LAK ΔSCF on r²SCAN geometries run on amorphous In-Ga oxide (In:Ga = 1:1), O atom (of those within 4 Å) whose 1s level changes most at an O vacancy holding one H (charge +1) (remark: not checked against measurements; a learned potential made the glass; some sites aren't minima in HSE06; some sites include a lasting rearrangement of the glass) finished: dispersion (1 s.d.) of oxygen 1s core-level shifts among 24 sites = 0.46 eV